We ran r2SCAN+rVV10 on hafnium-site scandium in trigonal hafnium titanium phosphide HfTiP (space group P31m, No. 157) (1 in 9) (remark: doubtful: it includes the strain energy of another functional's geometry) and found that its substitution energy is -0.25 eV.
When a neutral vacant tantalum site in orthorhombic Ti-Ta-Nb compound TiTaNb6 (space group Amm2, No. 38) (32-atom cell, from the pure elements) is calculated with r²SCAN, the energy of formation is 2.51 eV.
When the monoclinic lithium aluminum gallium oxide Li3AlGa2O6 (010) surface (space group Cm, No. 8) (4.6 Å film) is calculated with HSE06, the E_vac − E_CBM is 3.25 eV.
Experimentally, Bi2Te3 (R-3m) has a band gap of 0.13 eV (tetradymite-type, 300 K). When rhombohedral Bi2Te3 is calculated with HSE06, the calculated width of the largest electronic gap close to E_F is 0.967 eV and the calculated HOMO-LUMO gap is 0.967 eV.